First-principles data

Crystal & Space group & Method & Largest atomic moment [μB] & Magnetisation [T] & Size of the spin polarisation at Fermi level [%] & Lead of parallel spins over the best other order [meV per magnetic atom] \\
\hline
Mn3N & I4/mmm, tetragonal & DFT-r2SCAN & 3.81 & 0.00 & 0.00 & -249 \\